First-principles data

F<sub>12</sub>MgRh<sub>3</sub>Tl<sub>2</sub> [R-3m] by r2SCAN meta-GGA -> degree of transport spin polarisation 100 %
Hf<sub>3</sub>Pt<sub>2</sub>Si<sub>3</sub> [Cmcm] by r2SCAN meta-GGA -> cell volume per atom 16.4 Å^3/atom